First-principles data

AlGa2P3 (I-4m2) | MGGAC | calculated lowest direct band-gap energy E_dir 2.540 eV